Simulation summary

thorium antimonide (ThSb$_{2}$) (space group P4/nmm, tetragonal) / r²SCAN+rVV10 / R(450 nm) 50 % / R(550 nm) 45 % / R(633 nm) 42 % / R(650 nm) 41 %